Q: What does LDA give for a (0 0 1)-oriented surface of AgAsS in Pnma, orthorhombic (8.9 Å thin film) (remark: doubtful: it includes the strain energy of another functional's geometry)?
A: The surface energy σ is 0.91 J/m².